La₃Au₃Sb₄ (space group I4̄3d) | a learned potential, quasi-harmonic to first order, on a structure that the potential relaxed and DFT didn't | direction-averaged linear CTE at 300 K (MLIP): 11.5 ppm/°C | mean αL (ML potential, 300–1000 K): 11.7 ppm/°C | thermodynamic Grüneisen parameter at 300 K computed with a machine-learned interatomic potential: 1.93 | (∂P/∂T)_V at 300 K from a machine-learned interatomic potential: 3.04 MPa/K | a-axis CTE at 300 K (MLIP): 11.5 ppm/°C | coefficient of thermal expansion in the b direction at 300 K calculated with a machine learning interatomic potential: 11.5 ppm/°C
PbSnTa₂S₄ (space group P3̄m1) | r²SCAN | density: 7.88 g/cm^3 | formation energy ΔEcp relative to the most competing phases: 20 meV/atom | cohesive energy (E_coh): 5.20 eV/atom | N(EF): 0.27 per eV per atom
Na₂BaPb (space group Pmmn) | r²SCAN+rVV10 | density: 4.49 g/cm^3 | formation energy ΔEcp relative to the most competing phases: -9 meV/atom | cohesive energy (E_coh): 2.31 eV/atom | N(EF): 0.03 per eV per atom
C15 LuRh₂ (space group Fd3̄m) | r²SCAN+rVV10 | net magnetization: 0.00 μB per atom
Ir₃CdB₄ (space group P6₃/m) | GGA-PBEsol | density: 14.05 g/cm^3 | N(EF): 0.32 per eV per atom
PbGa₂S₄ (space group I4) | r²SCAN+rVV10 (remark: without LO-TO splitting) | top zone-centre optical mode: 401 cm⁻¹
PtCu2Zn (space group P4/mmm) | phonons alone in r²SCAN, at 300 K | electron mean free path λ at 300 K (r2SCAN): 29.7 nm
alpha-lithium iodate | at 0 K, r²SCAN | largest component of the clamped Pockels tensor: 8.27 pm/V | clamped (n³r)_max: 49.3 pm/V | max. n³r^S/ε (ε parallel to the field): 7.28 pm/V